Computed values

r2SCAN+rVV10 gives the band of the bend of OH bonded to Hf (3 modes per cell) at the reacting site before the step O-H* + HfI4 → O-HfI3* + HI on hydroxylated m-HfO₂(-111) with 2.3 terminal and 2.3 bridging OH groups per nm² (cell area 1.3 nm²) (remark: such values missed their lab check in r2SCAN+rVV10) an intensity-weighted harmonic frequency ΣI_iω_i/ΣI_i of 693 cm⁻¹ and a harmonic frequency ω of the deuterated analog (D for H) of 501 cm⁻¹.

rev-vdW-DF2 gives the band of the symmetric C-H stretch of CH3 bonded to Si (12 modes per cell) on SiO₂(101) (α-cristobalite) terminated by 2.4 OH and 2.4 trimethylsilyloxy groups per nm² (cell area 1.6 nm²) (remark: such values missed their lab check in r2SCAN+rVV10; one of several forms of this termination) an intensity-weighted harmonic frequency ΣI_iω_i/ΣI_i of 2940 cm⁻¹.

DFT-r2SCAN gives a defect pair of B replacing C and O at an interstitial site in 4H-SiC (P6₃mc, No. 186) (4H polytype, charge -1, Cs symmetry, local vibrational mode: the 2nd highest of 2) (remark: may lie within the host's longitudinal optical band) a ν_harm of 980 cm⁻¹, a harmonic wavenumber ν̃ after ¹¹B → ¹⁰B isotope substitution of the defect boron atom of 1004 cm⁻¹ and a harmonic LVM frequency with the defect's ¹⁶O replaced by ¹⁸O of 973 cm⁻¹.

DFT-r2SCAN predicts that interstitial O in diamond cubic Si (Fd-3m) (charge 0, C2 symmetry, local vibrational mode: the highest of 2, an asymmetric Si-O-Si stretch) has a ν_harm of 1160 cm⁻¹, a harmonic frequency calculated in the 64-atom host supercell with one k-point of 1138 cm⁻¹ and a harmonic LVM frequency with the defect's ¹⁶O replaced by ¹⁸O of 1107 cm⁻¹.